Relaxed structures from a DFT study of interstitial Be at the In core of the 90° Shockley partial in InP (F-43m)

They can include metastable forms and reference structures, such as a clean host or a free molecule. Learned potentials proposed many of the starting structures, and made any amorphous part.

The defect in the dipole's cell (BeIn288P288, charge +3, net moment 1 μB), relaxed in r2SCAN:
577
Lattice="20.4103 -20.5032 0.021 22.9027 20.5032 -0.0398 0 0 16.707" pbc="T T T"
P 11.416 -10.675 0.016
In 21.084 -9.821 0.004
In 28.272 -9.81 0.003
P 21.137 -7.261 0.004
P 28.304 -7.261 0.008
In 8.942 -6.41 0.006
In 23.546 -6.394 0.005
In 30.704 -6.427 0.03
P 30.784 -3.864 0.013
P 37.694 -3.934 -0.001
P 8.843 -3.845 0.001
P 23.695 -3.835 -0.001
In 18.941 -2.99 -0.002
In 26.104 -2.958 -0.005
P 3.563 -0.444 0.009
In 8.119 0.424 0.025
P 36.878 2.932 -0.011
P 7.867 2.976 -0.008
P 22.068 2.99 -0.005
P 14.979 3.139 0.026
In 10.216 3.841 0.013
In 17.387 3.921 0.019
In 24.491 3.866 -0.009
P 10.261 6.383 0.008
P 24.595 6.419 -0.003
P 31.882 6.356 0.037
P 17.433 6.451 0.018
In 12.652 7.24 -0.001
In 34.305 7.241 -0.011
In 19.835 7.288 0.006
In 27.018 7.259 0
P 12.644 9.774 0.004
P 19.837 9.834 0.009
P 27.048 9.821 -0.008
In 15.039 10.623 0.043
In 22.235 10.693 -0.007
In 29.467 10.665 0.003
P 22.181 13.249 -0.016
P 29.432 13.232 -0.023
In 17.391 14.022 -0.001
In 24.584 14.099 -0.026
In 19.639 17.489 -0.036
In 14.836 0.619 0.134
In 31.867 3.776 0.112
P 15.004 13.168 0.095
In 33.188 -3.086 0.291
P 33.938 -0.616 0.901
In 12.246 0.504 1.071
P 36.012 -0.631 1.739
P 12.744 -3.695 1.941
In 12.669 -6.305 2.034
P 30.052 -0.498 2.009
In 25.391 0.447 1.995
In 40.859 0.447 2.025
In 6.696 3.938 2.046
In 9.041 7.306 2.042
In 23.224 17.508 2.041
P 22.865 20.058 2.023
P 17.624 -17.509 2.082
In 20.029 -16.646 2.086
P 19.909 -14.094 2.088
P 27.065 -14.035 2.076
In 15.026 -13.271 2.094
In 22.308 -13.234 2.09
P 15.035 -10.688 2.089
P 22.283 -10.68 2.089
P 29.447 -10.668 2.088
In 31.859 -9.89 2.099
In 10.214 -9.782 2.109
In 17.462 -9.83 2.093
In 24.677 -9.811 2.093
P 31.846 -7.358 2.1
P 17.519 -7.26 2.096
P 24.72 -7.26 2.091
P 10.233 -7.187 2.092
In 19.947 -6.408 2.094
In 27.12 -6.417 2.092
P 27.228 -3.861 2.081
P 5.213 -3.827 2.092
P 20.102 -3.845 2.097
In 36.517 -3.143 2.102
In 15.293 -2.961 2.055
In 22.53 -2.967 2.084
In 29.625 -3.038 2.097
In 7.627 -2.945 2.117
P 15.941 -0.464 2.135
P 22.945 -0.426 2.063
In 4.739 0.441 2.101
In 18.327 0.434 2.12
P 4.363 2.983 2.068
P 18.509 2.988 2.097
P 25.707 2.993 2.067
In 35.544 3.715 2.077
In 28.164 3.823 2.074
In 13.753 3.876 2.133
In 20.912 3.862 2.091
P 35.507 6.313 2.065
P 13.805 6.412 2.106
P 21.003 6.415 2.094
P 28.241 6.39 2.082
In 16.223 7.24 2.109
In 30.675 7.231 2.13
In 23.408 7.282 2.088
P 16.23 9.785 2.125
P 23.433 9.839 2.084
P 30.704 9.816 2.092
In 18.626 10.653 2.099
In 25.845 10.691 2.079
P 18.581 13.205 2.097
P 25.808 13.255 2.066
In 20.968 14.081 2.075
In 28.221 14.11 2.067
P 20.84 16.638 2.054
In 34.227 -6.535 2.228
P 7.193 -0.4 2.21
P 11.341 2.851 2.162
P 33.034 2.882 2.25
P 34.168 -4 2.413
In 32.356 0.414 2.651
Be 10.861 1.096 3.362
P 12.296 -0.375 3.804
P 39.577 -0.437 4.045
In 28.831 0.427 4.041
In 37.091 0.426 3.985
P 13.864 -7.185 4.145
In 11.567 -2.912 4.084
P 26.443 -0.438 4.136
In 1.133 0.437 4.141
P 36.852 2.968 4.145
In 39.288 3.838 4.124
P 10.258 6.565 4.148
P 29.503 13.307 4.15
P 24.441 16.647 4.134
In 19.642 17.527 4.129
P 21.219 -17.519 4.176
In 23.603 -16.644 4.183
P 16.275 -14.105 4.175
P 23.497 -14.096 4.181
In 18.693 -13.248 4.176
In 25.879 -13.223 4.184
P 11.421 -10.686 4.189
P 18.677 -10.687 4.176
P 25.849 -10.682 4.182
In 28.244 -9.858 4.181
In 13.832 -9.779 4.167
In 21.088 -9.83 4.179
P 21.141 -7.271 4.177
P 28.25 -7.322 4.182
In 30.663 -6.587 4.194
In 16.317 -6.378 4.18
In 23.546 -6.4 4.178
In 9.023 -6.278 4.181
P 30.643 -4.067 4.17
P 37.709 -3.902 4.204
P 16.439 -3.808 4.188
P 23.688 -3.845 4.172
P 9.039 -3.654 4.174
In 3.935 -2.995 4.172
In 18.914 -2.974 4.181
In 26.095 -2.984 4.167
P 3.546 -0.449 4.154
P 19.368 -0.439 4.249
In 21.805 0.441 4.185
In 14.748 0.453 4.166
In 8.43 0.685 4.204
P 29.355 2.946 4.186
P 14.941 2.994 4.178
P 22.086 2.99 4.174
P 7.825 3.168 4.166
In 17.348 3.856 4.182
In 24.509 3.859 4.16
In 10.168 4.073 4.231
P 31.878 6.348 4.241
P 17.406 6.402 4.195
P 24.614 6.42 4.169
In 34.308 7.226 4.159
In 12.677 7.318 4.189
In 19.81 7.261 4.18
In 27.035 7.277 4.167
P 12.647 9.843 4.185
P 19.826 9.811 4.182
P 27.077 9.848 4.163
In 15.059 10.627 4.22
In 22.224 10.68 4.172
In 29.498 10.719 4.171
P 22.175 13.236 4.162
In 17.399 14.048 4.19
In 24.576 14.09 4.152
In 31.85 3.767 4.333
P 15.03 13.16 4.27
In 32.929 -3.123 4.492
P 32.255 -0.635 5.129
In 11.015 0.632 5.9
P 30.177 -0.632 5.951
P 36.129 -0.501 6.132
In 40.821 0.435 6.138
In 12.666 -6.314 6.247
P 5.218 -3.827 6.249
P 12.738 -3.706 6.236
In 29.587 -3.125 6.244
In 7.624 -2.915 6.238
P 7.139 -0.375 6.172
In 4.711 0.446 6.22
P 11.422 3.116 6.229
In 28.129 3.853 6.247
P 35.556 6.401 6.25
P 25.811 13.251 6.237
In 20.975 14.095 6.248
In 28.223 14.109 6.233
P 20.838 16.653 6.221
In 23.223 17.52 6.218
P 22.857 20.071 6.179
P 17.6 -17.517 6.257
In 20.012 -16.657 6.263
P 19.899 -14.102 6.268
P 27.072 -14.028 6.289
In 15.069 -13.226 6.264
In 22.301 -13.242 6.273
P 15.052 -10.655 6.252
P 22.276 -10.688 6.271
P 29.449 -10.649 6.279
In 31.858 -9.861 6.302
In 10.215 -9.785 6.275
In 17.478 -9.819 6.262
In 24.671 -9.82 6.272
P 17.531 -7.256 6.255
P 24.708 -7.271 6.27
P 31.848 -7.328 6.306
P 10.23 -7.189 6.268
In 19.957 -6.408 6.264
In 27.11 -6.445 6.275
P 20.108 -3.851 6.261
P 27.193 -3.895 6.267
In 22.535 -2.976 6.263
In 36.511 -3.047 6.275
In 15.255 -2.925 6.291
P 22.947 -0.437 6.274
In 18.114 0.437 6.307
In 25.36 0.46 6.254
P 4.368 2.99 6.253
P 18.486 2.978 6.273
P 25.686 3.003 6.26
In 20.9 3.848 6.26
In 35.639 3.84 6.275
In 6.704 3.942 6.291
In 13.848 3.903 6.274
P 13.838 6.44 6.265
P 20.999 6.405 6.265
P 28.23 6.412 6.263
In 9.047 7.324 6.264
In 16.244 7.265 6.289
In 23.407 7.272 6.255
In 30.662 7.258 6.305
P 16.244 9.806 6.308
P 23.435 9.832 6.256
P 30.699 9.834 6.265
In 18.641 10.656 6.272
In 25.848 10.686 6.25
P 18.596 13.204 6.269
In 34.241 -6.522 6.374
P 15.627 -0.379 6.392
P 33.219 2.938 6.43
P 34.195 -3.982 6.488
In 33.849 0.464 6.821
P 10.515 -0.494 8.081
In 29.134 0.434 8.194
In 37.366 0.403 8.165
In 13.838 -9.805 8.345
P 13.888 -7.225 8.317
In 16.333 -6.404 8.345
P 8.852 -3.824 8.341
P 16.48 -3.844 8.339
In 3.965 -2.983 8.344
In 11.285 -2.985 8.252
P 39.754 -0.454 8.271
P 3.597 -0.433 8.339
P 26.645 -0.434 8.265
In 1.143 0.43 8.317
In 21.752 0.444 8.336
In 8.14 0.463 8.343
P 36.878 2.934 8.343
P 7.924 3.019 8.329
P 29.39 2.975 8.314
In 24.488 3.866 8.346
In 39.289 3.852 8.319
P 10.255 6.478 8.331
In 34.305 7.241 8.342
P 27.05 9.825 8.345
In 22.241 10.698 8.345
P 29.437 13.241 8.329
P 22.188 13.255 8.337
In 24.591 14.105 8.326
P 24.462 16.664 8.305
In 19.643 17.494 8.318
P 21.219 -17.523 8.351
In 23.602 -16.648 8.363
P 16.278 -14.092 8.357
P 23.508 -14.093 8.361
In 18.695 -13.238 8.358
In 25.88 -13.181 8.37
P 11.416 -10.675 8.368
P 18.674 -10.677 8.355
P 25.872 -10.64 8.365
In 21.087 -9.822 8.359
In 28.273 -9.803 8.37
P 21.14 -7.263 8.358
P 28.305 -7.256 8.367
In 8.944 -6.392 8.355
In 23.549 -6.396 8.361
In 30.706 -6.425 8.385
P 30.786 -3.862 8.367
P 37.697 -3.926 8.352
P 23.698 -3.837 8.354
In 18.932 -2.989 8.351
In 26.107 -2.961 8.351
P 19.333 -0.45 8.352
P 22.065 2.989 8.354
P 15.008 3.11 8.368
In 17.392 3.915 8.364
In 10.271 3.952 8.355
P 24.595 6.42 8.351
P 31.881 6.356 8.39
P 17.445 6.451 8.373
In 12.661 7.282 8.353
In 19.842 7.291 8.357
In 27.018 7.262 8.353
P 12.652 9.811 8.354
P 19.844 9.838 8.362
In 15.049 10.643 8.396
In 29.469 10.672 8.355
P 15.009 13.185 8.448
In 17.397 14.032 8.352
In 14.564 0.601 8.542
In 31.867 3.776 8.465
In 33.189 -3.084 8.645
P 33.939 -0.614 9.255
In 12.061 0.633 9.777
P 36.013 -0.63 10.092
P 12.751 -3.728 10.286
In 25.391 0.447 10.344
P 17.624 -17.508 10.436
In 20.028 -16.646 10.44
P 19.91 -14.094 10.443
P 27.082 -14.052 10.44
In 15.025 -13.271 10.445
In 22.309 -13.233 10.446
P 15.033 -10.688 10.438
P 22.284 -10.68 10.445
In 17.46 -9.831 10.443
P 17.517 -7.262 10.444
P 24.721 -7.26 10.449
P 10.229 -7.19 10.44
In 19.945 -6.409 10.445
In 12.669 -6.322 10.381
P 27.23 -3.865 10.438
P 5.219 -3.829 10.444
P 20.1 -3.848 10.447
In 22.527 -2.968 10.436
In 15.282 -2.948 10.408
P 30.053 -0.501 10.362
P 22.945 -0.428 10.407
In 4.747 0.437 10.447
In 40.866 0.448 10.376
P 4.39 2.981 10.425
P 11.432 3.049 10.404
P 25.704 2.993 10.421
In 35.543 3.714 10.43
In 28.162 3.822 10.428
In 6.738 3.914 10.393
In 20.899 3.858 10.447
In 13.792 3.973 10.419
P 35.506 6.313 10.417
P 21.001 6.411 10.448
P 28.239 6.389 10.435
In 9.058 7.302 10.419
In 23.405 7.28 10.442
P 23.433 9.838 10.437
P 30.702 9.814 10.443
In 25.844 10.691 10.433
P 18.59 13.22 10.45
P 25.808 13.254 10.42
In 20.976 14.089 10.428
In 28.221 14.108 10.421
P 20.845 16.645 10.407
In 23.229 17.512 10.393
P 22.874 20.062 10.366
P 29.45 -10.67 10.453
In 31.86 -9.885 10.458
In 10.211 -9.783 10.46
In 24.68 -9.811 10.455
P 31.847 -7.354 10.457
In 27.123 -6.421 10.455
In 36.518 -3.141 10.456
In 7.64 -2.963 10.469
In 29.627 -3.041 10.453
P 7.218 -0.409 10.53
P 15.864 -0.447 10.48
In 18.256 0.432 10.471
P 18.497 2.983 10.454
P 13.845 6.493 10.454
In 30.673 7.23 10.482
In 16.255 7.281 10.459
P 16.249 9.818 10.478
In 18.642 10.671 10.452
In 34.228 -6.532 10.583
P 33.033 2.881 10.603
P 34.169 -3.997 10.768
In 32.356 0.413 11.005
P 12.205 -0.424 12.18
In 37.092 0.425 12.339
In 11.6 -2.928 12.432
P 39.579 -0.437 12.394
In 28.832 0.426 12.393
P 21.223 -17.52 12.528
In 23.609 -16.646 12.529
P 16.272 -14.104 12.528
P 23.502 -14.099 12.535
In 18.689 -13.247 12.528
In 25.888 -13.234 12.538
P 11.418 -10.689 12.54
P 18.673 -10.687 12.528
P 25.853 -10.691 12.54
In 13.831 -9.786 12.519
In 21.084 -9.829 12.531
P 21.138 -7.271 12.529
P 28.252 -7.337 12.544
P 13.863 -7.197 12.496
In 16.315 -6.385 12.529
In 23.542 -6.399 12.531
In 9.021 -6.287 12.533
P 30.643 -4.072 12.527
P 16.437 -3.817 12.532
P 23.686 -3.844 12.524
P 9.05 -3.67 12.527
In 3.936 -3.008 12.523
In 18.909 -2.978 12.53
In 26.094 -2.983 12.52
P 3.546 -0.46 12.497
P 26.444 -0.438 12.485
In 1.132 0.435 12.489
In 14.652 0.429 12.531
In 21.807 0.44 12.525
P 29.355 2.945 12.538
P 14.904 2.983 12.496
P 22.079 2.99 12.53
P 36.85 2.968 12.499
P 7.907 3.132 12.509
In 17.313 3.842 12.531
In 39.286 3.838 12.477
In 24.503 3.857 12.514
In 10.298 3.968 12.504
P 17.403 6.393 12.546
P 24.61 6.418 12.523
P 10.264 6.491 12.507
In 34.306 7.224 12.512
In 12.662 7.309 12.541
In 19.805 7.255 12.534
In 27.032 7.274 12.521
P 12.644 9.838 12.543
P 19.826 9.807 12.536
P 27.073 9.843 12.517
In 22.223 10.676 12.526
In 29.495 10.713 12.524
P 22.173 13.233 12.516
P 29.5 13.298 12.503
In 17.398 14.048 12.544
In 24.573 14.086 12.506
P 24.439 16.643 12.487
In 19.642 17.527 12.482
In 28.253 -9.876 12.552
In 30.663 -6.592 12.553
P 37.708 -3.902 12.557
P 19.374 -0.445 12.568
In 8.229 0.624 12.635
P 31.876 6.346 12.594
In 15.055 10.626 12.574
P 15.029 13.159 12.624
In 31.85 3.766 12.686
In 32.929 -3.125 12.848
P 32.254 -0.637 13.484
In 10.922 0.603 14.079
P 30.175 -0.632 14.305
P 36.129 -0.505 14.484
In 40.817 0.433 14.49
P 22.853 20.067 14.527
P 17.597 -17.519 14.609
In 20.009 -16.658 14.612
P 19.896 -14.102 14.619
P 27.082 -14.059 14.638
In 15.067 -13.226 14.619
In 22.297 -13.242 14.621
P 15.049 -10.655 14.609
P 22.272 -10.687 14.623
P 29.457 -10.703 14.643
In 10.214 -9.791 14.628
In 17.476 -9.821 14.615
In 24.667 -9.819 14.62
P 17.529 -7.258 14.607
P 24.705 -7.27 14.622
P 10.229 -7.197 14.622
In 19.954 -6.408 14.617
In 27.108 -6.445 14.627
In 12.669 -6.334 14.603
P 5.202 -3.854 14.604
P 20.107 -3.851 14.61
P 27.191 -3.894 14.62
P 12.742 -3.736 14.596
In 29.585 -3.125 14.598
In 36.509 -3.051 14.629
In 7.62 -2.984 14.592
In 15.257 -2.956 14.641
In 22.534 -2.975 14.614
P 7.049 -0.461 14.614
P 22.951 -0.437 14.617
In 4.642 0.438 14.594
In 18.166 0.433 14.632
In 25.362 0.461 14.603
P 4.376 2.985 14.597
P 11.412 3.04 14.611
P 18.468 2.98 14.627
P 25.687 3.003 14.611
In 20.888 3.847 14.614
In 35.638 3.839 14.629
In 6.728 3.908 14.618
In 13.822 3.876 14.595
In 28.129 3.852 14.6
P 13.829 6.417 14.615
P 20.993 6.403 14.621
P 28.229 6.411 14.616
P 35.555 6.4 14.603
In 9.072 7.256 14.622
In 16.232 7.255 14.634
In 23.402 7.267 14.61
P 23.429 9.826 14.612
P 30.697 9.83 14.619
In 18.634 10.65 14.624
In 25.842 10.675 14.605
P 18.592 13.198 14.622
P 25.8 13.238 14.592
In 20.971 14.091 14.601
In 28.212 14.087 14.586
P 20.835 16.65 14.574
In 23.22 17.516 14.571
In 31.855 -9.878 14.66
P 31.846 -7.343 14.665
In 34.238 -6.53 14.729
P 15.696 -0.413 14.689
In 30.661 7.254 14.658
P 16.237 9.796 14.66
P 34.193 -3.989 14.843
P 33.219 2.937 14.784
In 33.849 0.462 15.174
P 10.474 -0.531 16.333
In 29.132 0.435 16.547
In 37.365 0.401 16.518
In 11.268 -3.005 16.588
P 39.753 -0.458 16.624
P 26.642 -0.432 16.618
P 21.214 -17.524 16.699
In 23.597 -16.648 16.705
P 16.276 -14.093 16.711
P 23.502 -14.094 16.707
In 18.693 -13.238 16.711
In 25.874 -13.185 16.703
P 18.672 -10.677 16.709
P 25.869 -10.643 16.708
In 13.838 -9.805 16.705
P 13.888 -7.224 16.682
In 16.336 -6.411 16.701
P 16.488 -3.849 16.694
In 3.957 -2.992 16.698
P 19.361 -0.452 16.695
In 1.117 0.428 16.677
In 21.775 0.443 16.686
P 29.39 2.976 16.667
In 39.288 3.851 16.673
P 24.454 16.658 16.659
